First-principles data

According to r2SCAN+rVV10, Nb₂WMoSe₈ in Imm2 (+3% biaxial strain in the (010) plane, other dimensions held) (remark: doubtful) has a DOS within ~0.4 eV of E_F of 0.386 states/eV per atom.
According to PET-MAD-S 1.6 (machine-learned potential), TiZr2Ta5Si4 in Cmm2 (-3% uniaxial strain along [010]) has a mean atomic volume of 16.4 Å^3/atom.